{"compound": "4H-SiC", "space_group": "P63mc", "system": "S on C's site next to a vacancy of Si, 4H polytype, charge -2, on the Si site with 4 C at 1.88 to 1.89 Å and the C site with 4 Si at 1.88 to 1.90 Å, atom: S with 3 Si at 2.17 to 2.19 Å, part of the defect", "method": "HSE06 ΔSCF on r2SCAN geometries", "remark": "such values missed their lab check, which had only other elements", "S 2p core-level binding energy shift relative to substitutional S on the C site in charge state +2 [eV]": -2.54}
{"compound": "monoclinic hafnia", "system": "(S(O)–La(Hf)) defect complex, charge +1, on the O site with 3 Hf at 2.04 to 2.14 Å, atom: S with 1 O at 1.72 Å, 4 Hf at 2.52 to 3.31 Å and 1 La at 3.23 Å, part of the defect", "method": "HSE06 ΔSCF on r2SCAN geometries", "remark": "such values missed their lab check, which had only other elements", "S 2p core-level binding energy shift relative to substitutional S on the O site in charge state 0 [eV]": 3.15}